DFT results

formula  system  theory  remark  result
clean (100) surface of ZrN  etch step *NH + HCl(g) → Cl (on 1 Zr) + *NH-H (HCl splitting its H-Cl bond; once the site has reacted with 1 HCl), lateral cell area of 1.36 nm²  RPBE//r2SCAN+rVV10  not checked against measurements; a barrierless path may exist; its electronic state is in doubt  activation barrier (from the adsorbed state) 0.39 eV
biaxially strained Cl-covered Si(001)-(2×1), ε = +3.0%  reaction H(g) + Cl* → HCl(g) (abstraction by a radical) at a surface Si atom, 2.51 nm² slab cell  HSE06-D3(BJ)//r2SCAN+rVV10 with a CCSD(T) cluster correction  r2SCAN+rVV10 missed its lab check on barriers  activation barrier (from the adsorbed state) 0.51 eV; transition-state energy (relative to the separated reactants) 0.50 eV; reverse barrier (from the adsorbed products) 1.08 eV; overall barrier (largest rise from any state to a later one, desorption included) 0.51 eV
methylated a-SiO2 (SiOCH model) with 2.8 Si-CH3 and 1.4 OH per nm²  reaction O-H* + HfCp(NMe2)3 → O-Hf(C5H5)(NMe2)2* + HNMe2 (HfCp(NMe2)3 = (cyclopentadienyl)tris(dimethylamido)hafnium), lateral cell area: 1.45 nm²  optB88-vdW//r2SCAN+rVV10  r2SCAN+rVV10 missed its lab check on barriers; one patch of a glass that a learned potential made; the slab may have a lower form  activation barrier (from the adsorbed state) 0.12 eV; transition-state energy (relative to the separated reactants) -1.08 eV
a-Al2O3 (7.2 OH/nm²)  reaction SiH3(nBu) → SiH2(nBu)* + H* (SiH3(nBu) = butylsilane), lateral cell area: 1.11 nm²  HSE06-D3(BJ)//r2SCAN+rVV10  r2SCAN+rVV10 missed its lab check on barriers; includes a surface proton's move; one patch of a glass that a learned potential made; the slab has a lower form  activation barrier (from the adsorbed state) 0.94 eV
fluorinated (010)-oriented beta-phase Ga2O3, fluorine areal density 11.6×10¹⁴ cm⁻²  ligand transfer F* + HBr → Br* + HF, which hands Br to a top Ga atom (originally bonded to 3 F and 2 O), lateral cell area of 1.37 nm²  r2SCAN+rVV10  this method missed its lab check on barriers; the barrier may be largely the molecule's release from another site; the surface is metastable, as it has a lower form  activation barrier (from the adsorbed state) 0.12 eV; transition-state energy (relative to the separated reactants) -0.62 eV; reverse barrier (from the adsorbed products) 1.04 eV; overall barrier (largest rise from any state to a later one, desorption included) 1.07 eV
LiF(100)  ligand transfer F* + Al(CH3)3 → CH3* + AlF(CH3)2, which hands CH3 to a top Li atom (originally bonded to 5 F), lateral cell area of 1.18 nm²  HSE06-D3(BJ)//r2SCAN+rVV10  r2SCAN+rVV10 missed its lab check on barriers; a lower path may exist; no saddle was found; the ligand ends on another atom  activation barrier (from the adsorbed state) 2.83 eV
amorphous Si3N4 surface terminated with 4.3 NH2 and 4.3 NH per nm²  etch step (*N)SiF3 + HCl(g) → *NH + SiClF3(g) (HCl breaking the last Si-N back bond; once the site has reacted with 2 HF), scission of the 1.67 Å bond at the Si with starting bonds Si-F 1.58, 1.58, 1.58 Å and Si-N 1.67 Å, in-plane cell area 1.16 nm²  HSE06-D3(BJ)//r2SCAN+rVV10  r2SCAN+rVV10 missed its lab check on barriers; its edge-sharing tetrahedra may be unusually reactive; one patch of a glass that a learned potential made; one site of one small amorphous model; the surface is metastable, as it has a lower form  activation barrier (from the adsorbed state) 0.66 eV; transition-state energy (relative to the separated reactants) 0.38 eV; reverse barrier (from the adsorbed products) 0.26 eV; overall barrier (largest rise from any state to a later one, desorption included) 0.80 eV
H/4H-SiC(0001) (one H on every first-layer Si)  reaction Si-H* + MoO2Cl2 → Si-(MoO2Cl2·H)*, lateral cell area: 0.98 nm²  rev-vdW-DF2//r2SCAN+rVV10  r2SCAN+rVV10 missed its lab check on barriers; on the hexagonally stacked one of this polytype's two terraces  activation barrier (from the adsorbed state) 1.12 eV; transition-state energy (relative to the separated reactants) 0.85 eV
hydroxylated In2O3 (bixbyite) (111), 3.4 bridging OH/nm^2  reaction O-H* + O-ZnEt* → (O)2Zn* + C2H6 (later ligand exchange; following O-H* + ZnEt2 → O-ZnEt* + C2H6; the grafted Zn is bonded to one O and one OH of the surface), 1.78 nm² slab cell  rev-vdW-DF2//r2SCAN+rVV10  r2SCAN+rVV10 missed its lab check on barriers; may be largely strain; the saddle covers only part of the step  activation barrier 1.52 eV; reverse barrier (from the adsorbed products) 0.49 eV
bare NiAl(110) slab  reaction Hf(NMe2)4 → Hf(NMe2)3* + NMe2* (Hf(NMe2)4 = tetrakis(dimethylamido)hafnium) at a full inhibitor layer of aniline (bound by aniline → C6H6N* + ½ H2; 4.3 per nm²), less one molecule per cell,, lateral cell area: 0.92 nm²  rev-vdW-DF2//r2SCAN+rVV10  not checked against measurements; a structure isn't fully relaxed; a surface atom is drawn up, over an unknown barrier; crowded by its periodic images; from a constrained structure, not a true saddle  activation barrier (from the adsorbed state) 2.68 eV
dimer-reconstructed Ge(100)-(2×1) surface with each dimer atom capped by one H  etch step (*Ge)2(*GeH)GeH + H2O(g) → (*Ge)(*GeH)GeH(OH) + *GeH (H2O breaking the Ge-Ge back bond), lateral cell area of 1.28 nm²  HSE06-D3(BJ)//r2SCAN+rVV10  r2SCAN+rVV10 missed its lab check on barriers  activation barrier (from the adsorbed state) 1.82 eV; transition-state energy (relative to the separated reactants) 1.59 eV; reverse barrier 0.75 eV; overall barrier (largest rise from any state to a later one) 1.82 eV
vitreous ZrSiO4  reaction Si-O + H2O → Si-OH + H-O of one molecule with one Si-O bond, at one 1.64 Å bond of the attacked SiO4 unit, selected for low transition-state energy, the leaving O bound to 1 Si and 2 Zr at 100° and 137° from the bond  r2SCAN+rVV10  barely checked against measurements; a learned potential made the glass; other bonds change too; probably about 0.2 eV too low, to judge by coupled cluster on molecules; the search is unsure in glasses with a metal; the highest of 2 saddles; includes the molecule's move from another atom, where it may react more easily; the attacked bond doesn't fully break  activation barrier (from the molecule's lowest state beside the bond) 1.20 eV
clean Ge/Si(001)-(2×1) surface with three Ge layers on top  reaction SiH3CH3(g) → SiH2CH3* + H* (dissociative adsorption) at the two atoms of one dimer (bare Ge and bare Ge), 2.36 nm² slab cell  RPBE//r2SCAN+rVV10  r2SCAN+rVV10 missed its lab check on barriers  activation barrier (from the adsorbed state) 0.77 eV; transition-state energy (relative to the separated reactants) 0.85 eV; reverse barrier 1.58 eV; overall barrier (largest rise from any state to a later one) 0.85 eV
bare TiN(100)  reaction hexyne → C6H10* (in which its C bonds to the surface's N; hexyne = 3-hexyne), 1.16 nm² cell  r2SCAN+rVV10  this method missed its lab check on barriers  activation barrier (from the adsorbed state) 1.05 eV; transition-state energy (relative to the separated reactants) -0.08 eV
amorphous TiO2 with 4.1 OH per nm²  reaction O-H* + Ru(PhEt)(Et-chd) → O-Ru(Et-chd)(PhEt·H)* (Ru(PhEt)(Et-chd) = (1-ethyl-1,4-cyclohexadiene)(ethylbenzene)ruthenium), 1.46 nm² cell  HSE06-D3(BJ)//r2SCAN+rVV10  r2SCAN+rVV10 missed its lab check on barriers; a higher saddle may lie on the way; a lower path may exist; crowded by its periodic images; one patch of a glass that a learned potential made; the saddle covers only part of the step  activation barrier (from the adsorbed state) 1.37 eV
a-Si2N2O with coverages of 1.7 nm⁻² for NH2, 3.4 nm⁻² for OH and 3.4 nm⁻² for NH  etch step (*NH)(*O)SiF2 + HF(g) + HF(g) → (*O)SiF3···*NH2 + HF(g) (HF adding across the Si-N back bond, with a second HF as the proton's relay; once the site has reacted with 1 HF), Si center with initial d(Si–F) = 1.58, 1.60 Å, d(Si–O) = 1.62 Å and d(Si–N) = 1.68 Å, cell area 1.18 nm²  HSE06-D3(BJ)//r2SCAN+rVV10  r2SCAN+rVV10 missed its lab check on barriers; a higher saddle may lie on the way; its edge-sharing tetrahedra may be unusually reactive; one patch of a glass that a learned potential made; one site of one small amorphous model; the surface is metastable, as it has a lower form  activation barrier (from the adsorbed state) 0.93 eV; transition-state energy (relative to the separated reactants) -0.25 eV; reverse barrier (from the adsorbed products) 0.61 eV; overall barrier (largest rise from any state to a later one, desorption included) 0.93 eV